When gamma-MoNa$_{2}$O$_{4}$(111) is calculated with r2SCAN, the surface energy is 0.25 J/m2.
When monoclinic TaNdO$_{4}$ [P2$_{1}$/c] is calculated with r2SCAN, the energy of formation is -3.49 eV/atom.
We ran r2SCAN+rVV10 on trigonal AuFr$_{2}$ [P$\bar{3}$m1] and found that its density is 5.58 g/cm³, its energy above competing phases is 65 meV/atom and its states at Fermi level is 0.91 per eV per atom.
When tetragonal ReLa$_{2}$O$_{5}$ [I4/m] is calculated with r2SCAN+rVV10, the bulk modulus is 149 GPa.
We ran r2SCAN+U on monoclinic Mo$_{13}$Li$_{9}$O$_{24}$ [C2/m] and found that its net moment is 0.07 μB/atom.
We ran r2SCAN on ZrSe [I41md] and found that its bulk modulus is 127 GPa.
When orthorhombic Y$_{3}$O$_{6}$B [Cmc2$_{1}$] is calculated with r2SCAN, the net moment is 0.00 μB/atom.
When hexagonal WSi$_{2}$N$_{4}$ [P6$_{3}$/mmc] is calculated with the study of doping limits (r2SCAN+rVV10, against HSE06's band edges), the p-type doping limit above the valence-band top is -2.43 eV, the n-type doping limit below the conduction-band bottom is -0.19 eV and the higher doping limit is -0.19 eV.
We ran r2SCAN on rhombohedral AlCo$_{3}$O$_{6}$ [R3] and found that its density is 5.88 g/cm³, its energy above competing phases is 21 meV/atom and its cohesive energy is 5.28 eV/atom.
We ran RPBE on the (10-11) surface of Na2PtAu3 [R-3m] and found that its adsorption energy of whole O2 in RPBE is -0.27 eV.
We ran r2SCAN on hexagonal Ti$_{3}$SiB$_{4}$ [P$\bar{6}$m2] and found that its shear modulus is 191 GPa and its Young's modulus is 440 GPa.
We ran HSE06 on orthorhombic CuHoBaS$_{3}$ [Cmcm] (remark: 4f levels left out) and found that its theoretical least direct gap is 2.38 eV and its theoretical band gap with spin-orbit coupling is 2.11 eV.
When orthorhombic Ti$_{3}$BaSb$_{4}$ [Fmmm] is calculated with r2SCAN+rVV10, the density is 6.51 g/cm³, the energy above competing phases is -47 meV/atom, the cohesive energy is 4.31 eV/atom and the states at Fermi level is 0.34 per eV per atom.
When orthorhombic Ga$_{8}$Ge [Fmmm] is calculated with r2SCAN, the energy of formation is 0.14 eV/atom.
We ran r2SCAN+rVV10 on orthorhombic Be$_{3}$MgTe$_{4}$ [Pmn2$_{1}$] and found that its shear modulus is 29 GPa and its Young's modulus is 75 GPa.
When cubic Pd$_{20}$Th$_{3}$Ge$_{6}$ [Fm$\bar{3}$m] is calculated with r2SCAN, the bulk modulus is 160 GPa.
When cubic Ni$_{16}$Si$_{7}$PoO$_{32}$ [P$\bar{4}$3m] is calculated with B3LYP, the density is 5.55 g/cm³ and the energy above competing phases is 44 meV/atom.
We ran r2SCAN on Ti4V2Ga2Ge4C3 [C2/c] and found that its density is 6.04 g/cm³, its energy above competing phases is 53 meV/atom, its cohesive energy is 5.40 eV/atom and its states at Fermi level is 0.30 per eV per atom.
We ran r2SCAN on rhombohedral Pb$_{2}$Zr$_{3}$N$_{2}$ [R$\bar{3}$m] and found that its energy of formation is -1.12 eV/atom.
We ran r2SCAN on rhombohedral Cu$_{2}$Ni$_{3}$Hf [R3m] and found that its density is 10.80 g/cm³, its energy above competing phases is 44 meV/atom, its cohesive energy is 4.98 eV/atom and its states at Fermi level is 0.42 per eV per atom.
We ran r2SCAN on Zn3H2O2 [P-4m2] and found that its energy of formation is -0.85 eV/atom.
We ran r2SCAN+U on monoclinic VCoO$_{4}$ [Cc] and found that its energy of formation is -1.78 eV/atom.
We ran HSE06 on trigonal V$_{16}$GaMg$_{30}$CuO$_{72}$ [P3] and found that its theoretical band gap is 1.85 eV.
We ran HSE06+D3 on triclinic Au$_{4}$Sb$_{4}$P$_{8}$IF$_{47}$ [P1] and found that its theoretical band gap is 4.09 eV.